r2SCAN predicts that P substituting for Si (site 3 of 5) in Sn8Ge3Si5 (Pm) (1 in 10) has a lattice constant a of 8.623 Å, a lattice constant b of 4.270 Å, a lattice constant c of 12.72 Å, a mean distance from the doped site to its 4 nearest neighbours of 2.503 Å and a change in volume per atom of 0.119 %.